Formula	Symmetry	Case	Functional	Remark	Result
bare Ta(110)	-	O atom (bonded to C, and to 3 Ta of the surface) of intact adsorbed HCOOH, coverage 0.81 per nm²	PBEsol ΔSCF on r2SCAN+rVV10 geometries	not checked against measurements	O 1s binding energy shift relative to O bonded to C in gas-phase HCOOH (work function of the adsorbate-free surface added) -1.70 eV
gas-phase dissociative ionization e⁻ + Mo(C2Me2)(CO)5 → Mo(C2Me2)(CO)4 + CO⁺ + 2 e⁻	-	C2Me2: 2-butyne	B2GP-PLYP-D3(BJ)//ωB97X-D3(BJ)	not checked against measurements	0 K thermochemical limit for the reaction 15.07 eV
As substituting for Si at the coincidence NiSi2–TiN interface (Si-terminated NiSi2(111), Ti-terminated TiN(111))	-	one solute atom per 0.88 nm², matched at 7:12 surface cells, rotated by 10.9°, TiN strained by -2.8% and -2.8%	r2SCAN	this method missed its lab check; an idealized interface, with no sites tried inside the TiN; the conductor would break within itself first	free-surface minus interface segregation energy per solute atom (Rice-Wang, negative = embrittling), with the solute on the TiN fracture surface -1.60 eV; solute-induced change in the work of separation per unit area, with the solute left on the TiN fracture surface -0.29 J/m²
an Al dangling bond (backed by three N) near the interface of Si3N4 on the polar faces of Al0.25Ga0.75N	-	0.7 Å into the Al0.25Ga0.75N from interface 1, the metal face, (0001), of Al0.25Ga0.75N against Si3N4, total charge 0, reaction: Al-H → bare Al + H on a nearby anion	r2SCAN	one path at one site in one model; not checked against measurements	activation energy of the forward reaction 2.25 eV; reverse activation energy 0.06 eV; total-energy change from initial to final state 2.19 eV
the reactant complex of the gas-phase protolysis Hf(CH3O)(NH2)3 + NH3 → Hf(NH2)4 + CH3OH	-	singlet	ωB97X-D3(BJ)	-	length of the Hf–O bond that is cleaved in the reaction 1.95 Å; MBO(Hf–O) for the bond broken during the reaction 0.99; length of the H–N bond that is cleaved in the reaction 1.01 Å; MBO(H–N) for the bond broken during the reaction 0.98; d(Hf–N) for the bond formed by the reaction 2.47 Å; MBO(Hf–N) for the bond formed during the reaction 0.26
the transition state of the gas-phase reaction CoCp2 + Si(OH)3(Si(OH)3) → Co(Si(OH)3)Cp + Si(OH)3(cyclo[CHCHCHCHCH])	-	doublet path, step 2 of 2; second reactant: a molecular model of an oxygen vacancy, which is an Si-Si bond; surface modeled: silica	ωB97X-D3(BJ)	another of the model's groups binds in the highest saddle, which may lie too low	d(Si–C) for the bond formed by the reaction 1.95 Å; MBO(Si–C) for the bond formed during the reaction 0.79
indium vacancy (V_In) close to the interface between amorphous HfO2 and amorphous In2O3	-	3.0 Å into the amorphous In2O3 from interface 1	HSE06	one site in one model; a metastable level; the glass itself may hold the carrier; includes a wider rearrangement of the stack; this method missed its lab check	defect level (+1/0) above EV of a-In2O3 1.60 eV; defect level (0/-1) above EV of a-In2O3 1.41 eV; defect level (-2/-3) above EV of a-In2O3 1.35 eV
clean InP(110) surface	-	surface In atom (bonded to 3 P, and to S of the adsorbate; 0.5 Å below the adsorbate-free surface's top heavy atom) beside intact adsorbed H2S, coverage 0.68 per nm²	HSE06 ΔSCF on r2SCAN+rVV10 geometries	its lab check passed, but had no case like this	In 3d5/2 binding energy shift relative to the substrate peak 0.10 eV
bare Ni(111)	-	ordered monolayer of the thiol C18H38S (R-SH → RS* + ½ H2, R = octadecyl), 4.81 molecules per nm², 1 per cell	rev-vdW-DF2	this kind of calculation missed its lab check	molecular layer thickness, taken as the vertical distance from the uncoated surface's top atom to the layer's top atom, H not counted 20.5 Å
a-In-Zn-O (cation ratio In:Zn = 1:5)	-	O atom (bonded to 2 In and 2 Zn at 1.91 to 2.20 Å), defect-free, quenched sample 4	HSE06 on r2SCAN geometries	such values missed their lab check; a learned potential made the glass; the sign means little, as η is near 1	¹⁷O quadrupole coupling C_Q (eQV_zz/h) 1.33 MHz
H-covered Ge(111) with one adatom bound to each topmost Ge	-	etch step (*Ge)Ge(OH)3 + H2O(g) + NH3(g) → *GeH + Ge(OH)4(g) + NH3(g) (H2O breaking the last Ge-Ge back bond, with NH3 as the proton's relay; once the site has reacted with 2 H2O), 1.25 nm² cell	HSE06-D3(BJ)//r2SCAN+rVV10 with a ωB97M-V cluster correction	r2SCAN+rVV10 missed its lab check on barriers; may include the relief of strain in an etched pit	energy barrier for the back reaction from the adsorbed product complex 0.98 eV
a-In-Zn-O (cation ratio In:Zn = 5:1)	-	In atom (bonded to 5 O; to 6 O without the defect; 2.56 Å from the defect) at an O vacancy (charge +2; the missing O was bonded to 4 In; nearest metals In at 2.4 Å, In at 2.4 Å, In at 2.6 Å, In at 2.7 Å and In at 3.6 Å)	LAK on r2SCAN geometries	such values missed their lab check, which had only other elements; a learned potential made the glass; the sign means little, as η is near 1	¹¹⁵In C_Q -206 MHz
4H-SiC	P63mc	Mg on Si's site next to Mg on Si's site, on the quasi-cubic site of Si and the quasi-cubic site of Si, net spin 2 μB at charge -2 and 1 μB at charge -3	DD-r2SCAN	the spin is unsure; the pair isn't bound at some charges; from an extrapolated curve; such barriers missed their lab check, and real ones can be far lower	classical barrier to electron trapping by the defect in charge state -2, from configuration-coordinate curves 1.20 eV
reaction [CH3][N]1[Si]2[N]([CH3])[C]12[CH3]* → cyclo[C(CH3)N(CH3)SiN(CH3)]* on Ni/Si-terminated NiSi(010) (axes b < a < c)	-	-	harmonic transition-state theory on optB88-vdW//rev-vdW-DF2	the same calculation in rev-vdW-DF2 missed its lab check on barriers; further bonds break past the saddle	lg(k_fwd/s⁻¹) at 200 °C 9.0; lg(k_fwd/s⁻¹) at 300 °C 9.3; lg(k_fwd/s⁻¹) at 400 °C 9.4; log10 of the reverse rate constant in s⁻¹ at 300 °C 13.1
Zn2SnO4 (P4122) with 6.25% of the Zn sites occupied by In (1.5×10²¹ cm⁻³)	-	periodic array of neutral dopants, site beside 6 O, at the undoped r2SCAN lattice, site symmetry 2, no spin-orbit coupling	LAK on r2SCAN geometries	the same calculation in HSE06 missed its lab check; another form is close in energy, and other methods may prefer it	BM shift (undoped host, RBA, same electron density n) 1.357 eV; rigid-band electron optical effective mass of the undoped host at equal carrier density 0.466 m_e; unscreened Drude plasma frequency of the pure host with equivalent rigid-band electron doping 2.14 eV
α-cristobalite SiO2(101) surface with 4.9 single silanol groups per nm²	-	band of the antisymmetric B-Cl stretch of Cl bonded to B (mixed with the skeletal bend at B bonded to two Cl and O; one mode per cell) at the reacting site after the step O-SiMe3* + BCl3 → O-BCl2* + SiMe3Cl (earlier: SiMe3(NMe2) binds at O-H and loses NMe2 as HNMe2), 1.6 nm² cell	rev-vdW-DF2	not checked against measurements; the product may have lower forms	infrared intensity I⊥ (per cell, field perpendicular to the surface plane) 64 km/mol
sphalerite-structure ZnO:(Na,In) with 8.33 at.% Na and 8.33 at.% In relative to all cations	-	stress-free, one quasi-random Zn40Na4In4O48 cell	r2SCAN+rVV10	-	crystal volume per cation-sublattice site 24.45 Å3
clean MgO(100) surface	-	C atom (in C4F5; bonded to 2 C and F; C-C 1.33 to 1.40 Å, C-F 1.44 Å) of reacted hexafluorobutadiene (split into C4F5 (on Mg and O) and F (on Mg)), coverage 0.71 per nm²	r2SCAN on r2SCAN+rVV10 geometries	other products may be lower	C Bader charge (ground state) 0.65 e; Bader charge on C in the core-hole state, including the charge of the hole -0.71 e; ΔN_Bader of the adsorbate (core-hole state minus ground state, overestimates charge transfer) 0.21
gas-phase dissociation ZrCl2(OMe)2 → ZrCl2(OMe) + OCH3	-	-	CCSD(T)//ωB97X-D3(BJ)	not checked against measurements	ΔE_diss(0 K) 5.05 eV
As2Se3 in non-crystalline form	-	reaction As-Se + NH3 → As-NH2 + H-Se of one molecule with one As-Se bond, mean over 3 typical bonds	rev-vdW-DF2 on r2SCAN+rVV10 geometries	the same calculation in r2SCAN+rVV10 missed its lab check on reaction energies; a learned potential made the glass; at some sites the attacked bond doesn't fully break	E(product) − E(empty glass) − E(free molecule) 1.16 eV
trigonal lithium niobate	-	Sc on the Nb site	DD-RSH-CAM	this charge state isn't settled	Sc–O nearest-neighbour bond length for charge -2 2.02 Å; Sc off-site displacement, q = -2 0.06 Å
clean Ge(001)-2×1	-	reaction AsH2C(CH3)3(g) → AsHC(CH3)3* + H* (dissociative adsorption; AsHC(CH3)3 goes to the Ge atom and H to the Sn atom) at neighbouring atoms of two dimers in one row (bare Ge and bare Sn), 2.56 nm² cell	r2SCAN+rVV10	-	As-Ge bond length of the newly formed bond in the product 2.46 Å; H-Sn bond length of the newly formed bond in the product 1.72 Å
amorphous In-Ga-Zn oxide (In:Ga:Zn = 2:3:1)	-	hydroxyl's O at interstitial H (charge -1; with two electrons trapped on metals)	LAK ΔSCF on r2SCAN geometries	a learned potential made the glass; without the cell's charged background, about 0.2 eV higher per unit of positive charge; some sites may ionize in a larger cell; some sites aren't minima in HSE06; some sites include a lasting rearrangement of the glass; most sites are probably less stable than at charge +1	O 1s BE shift vs. the defect-free film's O mean (average of the 3 sites with 3 In as bonded neighbors) 0.97 eV; average O 1s BE shift for the 7 sites with 1 In and 1 Ga nearest neighbors (vs. the O mean in the defect-free film) 0.75 eV; average O 1s BE shift for the 3 sites with 1 In and 1 Zn nearest neighbors (vs. the O mean in the defect-free film) 0.72 eV
reaction cyclo[C(CHCH2)CHCHCHCH]* → cyclo[C(CCH2)CHCHCHCH]* + H* on Ru/Si-terminated CsCl-type RuSi(110) precovered with 14.4 Si per nm²	-	0.97 nm² cell	r2SCAN+rVV10//rev-vdW-DF2	the same calculation in rev-vdW-DF2 missed its lab check on clean surfaces' barriers; the barrier may be too high, as the path starts above the reactants' lowest state; the surface itself rearranges; the layer rearranges into a higher form than its reference, and a lower one may exist	ΔEa,app (covered − clean), with gas-phase reference states 0.64 eV